First-principles data

* CdMgZnO<sub>3</sub> (P1): MACE-MPA-0 (machine-learned potential) transverse wave speed c<sub>T</sub> in a polycrystalline solid 2.458 km/s, Θ<sub>D</sub> (elastic) 343.9 K